Computed values

## cubic Al2CLa6O (space group Fm-3m, #225)
DFT-LDA results
speed of sound (shear waves, polycrystal): 2.648 km/s
Debye temperature from elastic constants: 298.6 K

## monoclinic H2In2O2SSe (space group Pm, #6)
r²SCAN+D3(BJ)-ATM results
calculated band gap: 1.46 eV

## tetragonal AsGa2InP2 (space group I-4m2, #119), at 1 GPa
GW (G₀W₀@r²SCAN) results
calculated band gap: 1.76 eV

## tetragonal K2Na2SeTe (space group P4mm, #99)
PET-MAD-S 1.6 (machine-learned potential) results
Hill shear modulus: 12.31 GPa
VRH Young's modulus: 30.79 GPa
C11: 42.75 GPa
C12: 4.93 GPa
C13: 14.22 GPa
C33: 33.11 GPa